Calculated properties

When AgAu4PdSn2 (Pm) (Pm order with 67% unlike pairs) is calculated with DFT-PBEsol, the heat of formation is -0.12 eV per atom.